Calculated properties

SbAsTe3 (space group Cm) by rVV10 => calculated min. direct gap 0.330 eV
monoclinic Cu3AsTe2Se2 (space group No. 5), +2% uniaxial strain along [001] by r²SCAN => lattice parameter along the a axis 12.75 Å, b lattice parameter 5.735 Å, lattice constant c 5.894 Å, density ρ 5.877 g/cm3, mean nearest-neighbour distance 2.440 Å, minimum distance from As to its nearest neighbors 2.501 Å